Within r2SCAN, of the electrons alone, AgOCN (P21/m) is found to have a linear birefringence of 0.345 and a real part of the refractive index of 1.862.
Within r2SCAN, of the electrons alone, at long wavelengths, SnGeTeI2 (P3m1, No. 156) is found to have a linear birefringence of 1.066 and a real part of the refractive index of 3.508.
Within r2SCAN, of the electrons alone, at long wavelengths, Na2ZrCl6 (P21/c) is found to have a linear birefringence of 0.008 and a real part of the refractive index of 1.739.
molybdite (MoO3) was studied in r2SCAN, of the electrons alone, at long wavelengths, where its linear birefringence equals 0.368 and its real part of the refractive index equals 2.250. Experimentally, it has a refractive index of 2.3.
Within HSE06, of the electrons alone, at long wavelengths, the sodium titanium tungsten oxide Na2TiWO6 (P31c, No. 159) is found to have a linear birefringence of 0.375 and a real part of the refractive index of 1.911.
the thallium tin sulfide Tl2SnS3 (C2/m, No. 12) was studied in r2SCAN, of the electrons alone, at long wavelengths, where its linear birefringence equals 0.105 and its real part of the refractive index equals 2.756.
Within r2SCAN, of the electrons alone, at long wavelengths, the lutetium silver telluride LuAgTe2 (P-42_1m, No. 113) is found to have a linear birefringence of 0.131 and a real part of the refractive index of 3.159.
Within r2SCAN, of the electrons alone, at long wavelengths, CdC2O4 (P21/c) is found to have a linear birefringence of 0.248 and a real part of the refractive index of 1.739.
zincblende GaSb (F-43m, No. 216) was studied in r2SCAN, of the electrons alone, at long wavelengths, where its linear birefringence equals 0.000 and its real part of the refractive index equals 3.895. In experiments on GaSb (F-43m), the refractive index is 3.9.
Within r2SCAN, of the electrons alone, at long wavelengths, the beryllium aluminum fluoride BeAlF5 (Cc, No. 9) is found to have a linear birefringence of 0.009 and a real part of the refractive index of 1.376.
Within r2SCAN, of the electrons alone, at long wavelengths, AcBO3 (R3m, No. 160) is found to have a linear birefringence of 0.109 and a real part of the refractive index of 1.878.
Within r2SCAN, of the electrons alone, at long wavelengths, the potassium bismuth fluoride KBiF6 (Ia-3, No. 206) is found to have a linear birefringence of 0.000 and a real part of the refractive index of 1.464.
the rubidium sodium zinc telluride RbNaZnTe2 (C2/m, No. 12) was studied in r2SCAN, of the electrons alone, where its linear birefringence equals 0.415 and its real part of the refractive index equals 2.069.
Within r2SCAN, of the electrons alone, at long wavelengths, the thallium lanthanum sulfide TlLaS2 (R-3m, No. 166) is found to have a linear birefringence of 0.021 and a real part of the refractive index of 2.524.
AuSiP (R3m, No. 160) was studied in HSE06, of the electrons alone, at long wavelengths, where its linear birefringence equals 0.103 and its real part of the refractive index equals 3.330.
CaUO4 (R-3m) was studied in r2SCAN, of the electrons alone, where its linear birefringence equals 0.298 and its real part of the refractive index equals 2.374.